Computed values

- reaction Co(iPr-dad)2* → Co(CH3CH(CH3)NCHCNCH(CH3)CH3)(iPr-dad)* + H* on Co/Si-terminated CoSi2(110), iPr-dad: 1,4-diisopropyl-1,4-diazabutadiene: harmonic transition-state theory on rev-vdW-DF2 (remark: this method missed its lab check on barriers) decadic logarithm of the forward rate coefficient in s⁻¹ at 200 °C 6.8, decadic logarithm of the forward rate coefficient in s⁻¹ at 300 °C 7.7, decadic logarithm of the forward rate coefficient in s⁻¹ at 400 °C 8.3, log10 of the reverse reaction rate per site in s⁻¹ at unit coverages and 300 °C -9.8, log10 of the reaction probability per gas-surface collision at 300 °C -0.1